Calculated properties

r²SCAN run on 4H-SiC (P63mc) with a substitutional V concentration of 1.3×10²¹/cm³ (2.78% of C lattice sites), neutral dopants in a periodic supercell, hexagonal site with 4 Si neighbours, lattice fixed at the undoped host's r2SCAN values, site symmetry m, without spin-orbit coupling (remark: not checked against measurements; another form is close in energy, and other methods may prefer it) finished: calculated average energy of the lowest in-gap majority-spin V d state, referenced to the valence band maximum = 0.46 eV, calculated bottom of the lowest majority-spin V d level in the gap (above the valence band edge) = 0.26 eV, calculated upper edge of the lowest majority-spin V d gap state, relative to the VBM = 0.65 eV, occupancy of the lowest-energy majority-spin V d level within the gap = 100 %, share on V of the lowest majority-spin V d level in the gap = 48 %